First-principles data

Ge4S2SeTe (Pm), -1% biaxial strain in the (001) plane by rev-vdW-DF2 => lattice parameter a 4.424 Å, lattice constant b 3.827 Å, unit-cell parameter c 10.94 Å, crystallographic density D_x 5.033 g/cm^3, mean nearest-neighbour distance 2.531 Å, smallest first-neighbour distance of germanium 2.437 Å
rock-salt NaCl (Fm-3m), [111] axis strained uniaxially by +3% by DFT (PBEsol) => lattice parameter a 5.619 Å, crystallographic density D_x 2.190 g/cm^3, mean nearest-neighbour distance 2.810 Å, smallest first-neighbour distance of chlorine 2.810 Å, largest Cl–ligand distance in the first coordination shell 2.810 Å, mean lateral strain ε_lat -0.865 %; vs experiment: unstrained NaCl (Fm-3m): a = 5.64 Å; unstrained NaCl (halite, Fm-3m): density = 2.17 g/cm³ (298 K)
trigonal Cd3Be3S5Se (P3m1), [0001] axis strained uniaxially by -1% by DFT (r2SCAN) => lattice parameter a 3.817 Å, unit-cell parameter c 19.07 Å, crystallographic density D_x 4.163 g/cm^3, mean nearest-neighbour distance 2.236 Å, smallest first-neighbour distance of beryllium 2.046 Å, largest Be–ligand distance in the first coordination shell 2.312 Å
orthorhombic BaSrBi (Imm2), -2.4% (100) biaxial strain by DFT (PBE) => lattice parameter a 5.327 Å, lattice constant b 5.164 Å, unit-cell parameter c 18.24 Å, crystallographic density D_x 5.743 g/cm^3, mean nearest-neighbour distance 3.465 Å, smallest first-neighbour distance of bismuth 3.409 Å